Simulation summary

formula & space group & system & method & remark & result \\
\hline
Zr4NbC5 & R-3m & - & r2SCAN & - & DOS within ~0.4 eV of EF 0.216 states/eV per atom \\
Fe15Pd & Pm-3m & neutral palladium on the iron site (site 4 of 4), 32-atom supercell & r2SCAN+rVV10 & - & DOS within ~0.4 eV of EF 0.593 states/eV per atom; spin polarization near the Fermi level -56.28 %; cell spin magnetic moment 79.07 μB; largest local magnetic moment (spin contribution) 2.858 μB \\
SnCo3Ge2 & P6/mmm & substitutional indium on the tin site, 1/6 substitution & optPBE-vdW & - & DOS within ~0.4 eV of EF 0.607 states/eV per atom \\
Mg12Nd & C2/m & - & v2-sregTM & - & DOS within ~0.4 eV of EF 0.530 states/eV per atom; spin polarization near the Fermi level 19.37 %; largest local magnetic moment (spin contribution) 3.173 μB \\
Ti7WCu8 & Amm2 & - & r2SCAN & - & DOS within ~0.4 eV of EF 0.590 states/eV per atom \\
NbW6Mo & Cmmm & - & r2SCAN+rVV10 & - & DOS within ~0.4 eV of EF 0.389 states/eV per atom \\
YRuCo2Ga4 & R-3m & substitutional tin on the gallium site (13-fold site), 1/16 substitution & HSE06 & - & DOS within ~0.4 eV of EF 0.326 states/eV per atom \\
BaSr15 & P4/mmm & neutral Sr vacancy (site 1 of 7), 32-atom cell & SG4 & - & DOS within ~0.4 eV of EF 1.416 states/eV per atom \\
Mg2PdBi & P4/mmm & - & LDA & - & DOS within ~0.4 eV of EF 0.362 states/eV per atom \\
Sc4P3Te & P63/mmc & - & WC & - & DOS within ~0.4 eV of EF 0.275 states/eV per atom \\
La2PdGe2 & C2/m & neutral hydrogen interstitial, 30-atom supercell & rev-vdW-DF2 & - & DOS within ~0.4 eV of EF 0.602 states/eV per atom \\
TiIrRh & P2/c & - & r2SCAN & - & DOS within ~0.4 eV of EF 0.644 states/eV per atom \\
La2PtAuZn4 & Amm2 & Co substituting for Pt, 1 in 4 & r2SCAN+rVV10 & - & DOS within ~0.4 eV of EF 0.516 states/eV per atom \\
AuAg2 & I4/mmm & substitutional platinum on the silver site, 1/18 substitution & PBEsol & doubtful & DOS within ~0.4 eV of EF 0.238 states/eV per atom \\
RhNi4CuAl6 & Amm2 & - & r2SCAN-L & - & DOS within ~0.4 eV of EF 0.393 states/eV per atom \\
PdCuIn4 & I422 & neutral copper vacancy defect, 24-atom supercell & WC & - & DOS within ~0.4 eV of EF 0.412 states/eV per atom \\
Ba2MgGa7 & P-4m2 & substitutional silver on the magnesium site, 1/4 substitution & PBEsol & - & DOS within ~0.4 eV of EF 0.312 states/eV per atom \\
hexagonal NbB2 & - & - & mBEEF & - & DOS within ~0.4 eV of EF 0.319 states/eV per atom \\
Hf5Ru4Zn & P4/mmm & - & BEEF-vdW & - & DOS within ~0.4 eV of EF 0.335 states/eV per atom \\
Ba2NiP & R3m & substitutional strontium on the barium site (site 2 of 2), 1/14 substitution & N12 & - & DOS within ~0.4 eV of EF 0.645 states/eV per atom \\
FeNi2 & P-62m & Au substituting for Fe (site 1 of 2), 1 in 9 & HSE06 & doubtful: the cells may be in different spin or electronic states, so their differences needn't come from the stated change & DOS within ~0.4 eV of EF 0.293 states/eV per atom; spin polarization near the Fermi level -21.97 %; cell spin magnetic moment 41.81 μB; largest local magnetic moment (spin contribution) 3.411 μB \\
Co2Ni & I41/amd & - & r2SCAN+rVV10 & - & DOS within ~0.4 eV of EF 0.864 states/eV per atom; spin polarization near the Fermi level -68.75 %; largest local magnetic moment (spin contribution) 1.995 μB \\
Hg4PoTe3 & Pm-3m & - & r2SCAN & - & DOS within ~0.4 eV of EF 0.521 states/eV per atom; mixing enthalpy with respect to Fm-3m HgPo and Fm-3m HgTe 4.153 meV per atom \\
Sc6O5 & C2/m & substitutional nitrogen on the oxygen site (site 3 of 3), 1/15 substitution & r2SCAN & - & DOS within ~0.4 eV of EF 0.465 states/eV per atom \\